Q: What does RPBE on rescaled r²SCAN geometries give for interstitial F in tetragonal moly disilicide (space group I4/mmm, tetragonal) (under 1 bar of F2, if no compound forms) (remark: not checked against measurements)?
A: The log10 of the solubility in F atoms per host atom (100 °C) is -42.0, the log10 of the solubility in F atoms per host atom (400 °C) is -25.1 and the log10 of the solubility in F atoms per host atom (800 °C) is -17.2.

Task: estimate the DFT-r2SCAN result for an O atom (bonded to 1 Ga and 3 Zn; 3.59 Å from the defect) at interstitial H (charge -1; as H on metal; nearest metals Ga at 1.5 Å, Ga at 2.6 Å, Zn at 2.9 Å, Zn at 3.0 Å and Ga at 3.1 Å) in amorphous Ga-Zn oxide (Ga:Zn = 1:2) (remark: such values missed their lab check; a learned potential made the glass; usually not the lowest form at this charge; includes a lasting rearrangement of the glass).
Answer: quadrupole coupling C_Q of ¹⁷O -2.64 MHz and field-gradient asymmetry η 0.35

Task: estimate the r²SCAN with HSE06 band edges result for interstitial Fe in cubic AlGa3P4 (space group P-43m, cubic) (an ordered alloy, in the growth that favours it most, with chemical potentials relative to the elements of -0.09 eV for Fe) (remark: a lower state may be missing; an unsure finite-size correction; not checked against measurements).
Answer: formation energy with Fermi level at valence band top (charge +3) 1.13 eV

Q: What does r²SCAN-D4/SMD//B3LYP-D4 give for water attack on cluster-modeled WO3 (WO2(OH)-OWO2OH) with W-O bond rupture in aqueous solution (3 further explicit waters, in pure water, hydrolysis) (remark: this method missed its lab check; includes the metal's uptake of water; the metal may hold too few waters; forms with a further bridge, which can be much lower, were left out)?
A: The Gibbs energy of the reactant complex relative to the separated reactants (25 °C) is -51.1 kJ/mol, the Gibbs energy of the transition state relative to the separated reactants (W-O breaks, 25 °C) is -18.7 kJ/mol and the Gibbs energy of the product complex relative to the separated reactants (25 °C) is -20.6 kJ/mol.

Q: What does DFT-r2SCAN give for P interstitial migration in trigonal Al3Ni2 (space group P-3m1, trigonal) (at rest P takes a site of Al and pushes that atom out, at the highest saddle for diffusion in three dimensions, P next to 4 Ni and 5 Al, host Al/Ni displaced off the lattice sites)?
A: The vibrational energy ħω of P in the fixed host (lowest of three modes) is 26 meV, the vibrational energy ħω of P in the fixed host (middle of three modes) is 29 meV and the vibrational energy ħω of P in the fixed host (highest of three modes) is 39 meV.

Task: estimate the PBE0-D3(BJ) on r²SCAN+rVV10 geometries result for the reaction Ga-O + NH3 → Ga-NH2 + H-O of one molecule with one Ga-O bond in glassy InGaZnO4 (at one 1.84 Å bond picked as typical, with the attacked Ga bonded to 4 O, and the leaving O to 2 Ga and 1 Zn at angles of 115° and 122° to the bond) (remark: barely checked against measurements; a learned potential made the glass; other bonds change too; probably about 0.2 eV too low, to judge by coupled cluster on molecules; the search is unsure in glasses with a metal; includes the molecule's move from another atom, where it may react more easily; the attacked bond doesn't fully break).
Answer: activation barrier (from the molecule's lowest state beside the bond) 1.00 eV

Task: estimate the ωB97M-V/SMD//B3LYP-D4 result for the HF2⁻-induced splitting of the Si–N bond of the water-solvated silicon nitride cluster SiF3-NHSiH3 (2 further explicit waters, etchant at 1 mol/L, associative path) (remark: this method missed its lab check; a deeper minimum may come first, from which it would be higher; ωB97M-V's Si-N barriers are far below those from measured etch rates).
Answer: gas-phase electronic part of the Gibbs energy barrier at 25 °C -0.7 kJ/mol, continuum solvation part of the Gibbs energy barrier at 25 °C 41.2 kJ/mol, zero-point part of the Gibbs energy barrier at 25 °C -4.5 kJ/mol, thermal enthalpy part of the Gibbs energy barrier at 25 °C 2.0 kJ/mol and entropic (-TΔS) part of the Gibbs energy barrier at 25 °C -8.0 kJ/mol

Q: What does DFT-r2SCAN give for Pca2₁ Hf0.5Zr0.5O2:N (3.12% anion-site substitution, 1.56% of O sites vacant for charge compensation) (clamped to the polar phase's (111) plane at 0% biaxial strain, in its own lowest orientation, one quasi-random Hf16Zr16O61N2 cell) (remark: not checked against measurements)?
A: The shortest edge of the pseudocubic cell is 5.054 Å, the middle edge of the pseudocubic cell is 5.095 Å and the longest edge of the pseudocubic cell is 5.270 Å.

Q: What does DFT-HSE06 give for a normal As–As bond plus one extra S atom near the interface of Al2O3 with As-terminated In0.5Ga0.5As(001) (1.2 Å into the In0.5Ga0.5As from interface 1, the upper As-terminated (001) face of In0.5Ga0.5As against Al2O3) (remark: one site in one model)?
A: The net spin moment (charge state -2) is 0.00 μB, the length of the S atom's shortest bond, to As (charge state -2) is 2.249 Å and the intrinsic atomic orbital (IAO) charge of the S atom (charge state -2) is -0.32 e.

Q: What does optB88-vdW//rev-vdW-DF2 give for the *Si(CH3)3(OC(CH3)(CHC(CH3)(O))) → *acac + *Si(CH3)3 step on platinum (111) (acac: acetylacetonate) (remark: the same calculation in rev-vdW-DF2 missed its lab check)?
A: The activation barrier from the adsorbed reactant is 1.31 eV and the energy of the transition state relative to the gas-phase reactant is -0.60 eV.

Q: What does harmonic transition-state theory on rev-vdW-DF2 give for the reaction TiCpCl3* + H* → TiCpCl2* + HCl* on Si-terminated C54-TiSi2(111) precovered with 13.9 H per nm² (1.36 nm² cell) (remark: this method missed its lab check on clean surfaces' barriers; the surface itself rearranges; may include a further rebuilding of the surface; may be too fast, as any rise to the separated fragments isn't counted)?
A: The log10 of the forward rate constant in s⁻¹ (200 °C, per site at unit coverages) is -2.5, the log10 of the forward rate constant in s⁻¹ (300 °C, per site at unit coverages) is 0.2 and the log10 of the forward rate constant in s⁻¹ (400 °C, per site at unit coverages) is 2.2.

Q: What does transition-state theory on RPBE//r²SCAN+rVV10 give for the reaction O-H* + O-Ti(OiPr)3* → (O)2Ti(OiPr)2* + iPrOH (later ligand exchange; following O-H* + Ti(OiPr)4 → O-Ti(OiPr)3* + iPrOH; the grafted Ti is bonded to two O of the surface) on hydroxylated monoclinic HfO2(-111) with 2.3 terminal and 2.3 bridging OH/nm² (1.31 nm² cell) (remark: r2SCAN+rVV10 missed its lab check on barriers; a higher saddle may lie on the way; a lower path may exist)?
A: The log10 of the rate constant of crossing the barrier in s⁻¹ (100 °C) is -11.1, the log10 of the rate constant of crossing the barrier in s⁻¹ (200 °C) is -6.1, the log10 of the rate constant of crossing the barrier in s⁻¹ (300 °C) is -2.9 and the log10 of the rate constant of crossing the barrier in s⁻¹ (400 °C) is -0.6.